compound; space group; case; theory; remark; result
Cs4Hg3ZnIn2Al2Te12; C2/c; -; DFT-r2SCAN; -; "density 5.26 g/cm³; energy above competing phases 0 meV/atom; cohesive energy 2.62 eV/atom"
orthorhombic GaGeSi3As; P212121, No. 19; (110) slab; DFT-r2SCAN; may be polar; surface energy 1.14 J/m2
tetragonal Cd2ZnBe7Te10; P-4m2, No. 115; temperature: 300; r2SCAN+rVV10; -; "lattice thermal conductivity in its best direction at 300 K by the Boltzmann equation in r2SCAN 10.75 W/(m K); mean lattice thermal conductivity with one isotope of each element at 300 K by the Boltzmann equation in r2SCAN 9.22 W/(m K); share of the heat-carrying phonons' scattering that is by four-phonon collisions at 300 K by the Boltzmann equation in r2SCAN 12.1 %; free path beyond which half of the heat is carried at 300 K by the Boltzmann equation in r2SCAN 45.0 nm; lattice thermal conductivity along a at 300 K by the Boltzmann equation in r2SCAN 10.75 W/(m K); lattice thermal conductivity along b at 300 K by the Boltzmann equation in r2SCAN 10.75 W/(m K)"
MgFeGe(PO4)3; R3c; temperature: 300; Boltzmann equation in the hybrid HSE06; -; "mean width of the phonons, as a share of their frequency, at 300 K by the Boltzmann equation in HSE06 2.64 %; share of the lattice thermal conductivity that is tunnelling between modes at 300 K by the Boltzmann equation in HSE06 20.60 %"
Ba2Sr2P2O; I4/mmm; -; r2SCAN+rVV10; -; "lattice thermal conductivity along a at 300 K by the Boltzmann equation in r2SCAN 2.09 W/(m K); lattice thermal conductivity along b at 300 K by the Boltzmann equation in r2SCAN 2.09 W/(m K); lattice thermal conductivity along c at 300 K by the Boltzmann equation in r2SCAN 1.84 W/(m K); free path beyond which half of the heat is carried at 300 K by the Boltzmann equation in r2SCAN 17.7 nm; mean lattice thermal conductivity with one isotope of each element at 300 K by the Boltzmann equation in r2SCAN 2.01 W/(m K); share of the heat-carrying phonons' scattering that is by four-phonon collisions at 300 K by the Boltzmann equation in r2SCAN 20.3 %"
CuScGaF7; P-1; -; r2SCAN+D4; -; bulk modulus 20 GPa
RuOs2B6; Pmmn; -; Meep, on r2SCAN; -; "wire-grid extinction ratio at 248 nm 40.0 dB; wire-grid transmittance at 248 nm 41 %"
monoclinic Ca6As2Se3; C2/m, No. 12; -; r2SCAN+rVV10; -; "density 3.25 g/cm³; energy above competing phases 102 meV/atom; cohesive energy 4.30 eV/atom"
rhombohedral Mg4Si3As6Te; R3, No. 146; -; r2SCANh; -; calculated band gap 2.47 eV
orthorhombic CsCuS2; Cmcm, No. 63; -; DFT-HSE06; -; calculated band gap 1.60 eV
orthorhombic NaAlSbAs3; Pnma, No. 62; temperature: 600, bands: hse06, carriers: electrons, doping: 19; perturbation theory (r2SCAN); -; electronic permittivity, as AMSET was given it 11.5
monoclinic Li3BaYCd2Sb4; P21/m, No. 11; -; DFT-r2SCAN; -; energy of formation -0.85 eV/atom